First-principles data

[rVV10] Pb4H6Cl10Si4 (No. 2), uniaxial strain ∥ [100]: -2.4% (remark: doubtful): hole mass (harmonic mean over directions) = 4.305 m_e
[LDA] ordered Zn0.5Hg0.5S (No. 11): hole mass (harmonic mean over directions) = 0.278 m_e